DFT results

compound; theory; d_TS(Mo-F), breaking bond [angstrom]; d(F–Al) at the transition state for the incipient bond [angstrom]; imaginary frequency of the transition state (magnitude, rigid slab) [1/cm]; transition-state net Bader charge of the adsorbate [e]; ZPE(TS) − ZPE(reactant state) [eV]
the reaction MoOF4* + Al* → MoOF3* + AlF* on Mo(110); rev-vdW-DF2; 2.13; 2.35; 100; -1.46; -0.02